Calculated properties

We ran DFT (PBEsol) on trigonal Al4AgCo3 [P3m1] (on the lattice of Co3CuAl4) and found that its total magnetic moment per atom is 0.41 μ_B/atom.
We ran DFT (PBEsol) on hexagonal MnTiAs [P-62m] (spins up-up-down) and found that its total magnetic moment per atom is 0.07 μ_B/atom.
When γ′-trinickel aluminide is calculated with DFT (LDA) (remark: doubtful: the run may have ended in a false, metastable or unconverged electronic or spin state), the total magnetic moment per atom is 0.00 μ_B/atom. When it is measured, the saturation moment per atom is 0.0563 μB (magnetization measurement).
We ran DFT (r2SCAN) on monoclinic copper niobate [C2/m] (remark: not the ground state) and found that its total magnetic moment per atom is 0.11 μ_B/atom.
We ran DFT (PBEsol) on rhombohedral Co2Fe2Si [R-3m] and found that its total magnetic moment per atom is 1.37 μ_B/atom.
We ran DFT (PBEsol) on Cd3MnTe4 [R3m] (spins alternating (10-10) planes) and found that its total magnetic moment per atom is 0.00 μ_B/atom.
We ran hybrid DFT (HSE06) on monoclinic Cu2Ni8Mn [C2/m] and found that its total magnetic moment per atom is 0.94 μ_B/atom.
When cubic AuCr2Se4 [Fd-3m] (spins parallel) is calculated with r²SCAN+SOC, the total magnetic moment per atom is 0.78 μ_B/atom.
We ran DFT (PBEsol) on tetragonal Cu3TiZr2 [P4/mmm] and found that its total magnetic moment per atom is 0.03 μ_B/atom.
We ran HSEsol on trigonal MnPtPdTe6 [P312] and found that its total magnetic moment per atom is 0.39 μ_B/atom.
When Co2Ir2NiAg [Amm2] is calculated with DFT (PBEsol), the total magnetic moment per atom is 0.68 μ_B/atom.
When Zr2OsCo [R-3m] (-1.5% biaxial strain in the (110) plane) is calculated with DFT (PBEsol) (remark: not the ground state), the total magnetic moment per atom is 0.00 μ_B/atom.